{"compound": "Ba₄Hf₃S₁₀", "space_group": "I4/mmm, tetragonal", "method": "G₀W₀@r2SCAN, before the exciton", "calculated fundamental gap from G0W0 without electron–hole interaction [eV]": 1.79}
{"compound": "forsterite (Mg₂SiO₄)", "method": "G₀W₀@r2SCAN, before the exciton", "calculated fundamental gap from G0W0 without electron–hole interaction [eV]": 8.40}